Computed values

GGA-PBEsol gives monoclinic InB3N2P2 [Cm] an average bond length from In to its 2 closest atoms of 2.370 angstrom.